Calculated properties

With r2SCAN ΔSCF on HSE06 geometries, we obtain for an O atom (bonded to 3 Si at 1.75 to 1.82 Å; 2.1 Å from the defect's centre; 2.1 Å into the Si from the interface) at a regular Si-Si bond with added H (charge +1; 1.1 Å into the Si from the interface) in a stack of SiO2 on Si(001) (model 3) (remark: atoms' shifts narrowly missed their lab check; one small model of the interface; the named bond stays whole, and another breaks; includes this model's interface dipole) an oxygen 1s binding energy minus its average over the interior of the amorphous SiO₂ lacking the defect of 0.52 eV.

Calculations on Hf-for-Al substitution at the (101̄0) 180° domain wall of wurtzite-structure AlN (-2% in-plane (0001) biaxial strain, zigzag inversion domain wall IDB*, charge +1, wall coverage of one defect per 92 Å²) with r2SCAN+rVV10 yield a shortest hafnium bond at the most stable domain-wall position of 2.00 Å, a net atomic charge of Hf from Bader analysis, most stable site at the DW of 2.32 e, a smallest Hf bond length, lower-energy domain of 2.00 Å and a Bader charge on Hf in the energetically favored domain of 2.32 e.

Calculations on the reaction CH3C(O)CHCCH2* → CH3C(O)CHCCH* + H* on Mo(321) with optB88-vdW//rev-vdW-DF2 (remark: the same calculation in rev-vdW-DF2 missed its lab check) yield a forward activation barrier from the adsorbed reactant of 0.46 eV and a transition-state energy relative to the gas-phase reactant of -4.02 eV.

With CCSD(T)//ωB97X-D3(BJ), we obtain for the gas-phase ion-pair formation e⁻ + Hmmp → mmp⁺ (rearranged) + H⁻ + e⁻ (parent molecule: 1-methoxy-2-methyl-2-propanol, mmp: 1-methoxy-2-methyl-2-propoxyl radical) (remark: not checked against measurements) a thermochemical onset at 0 K of 9.40 eV.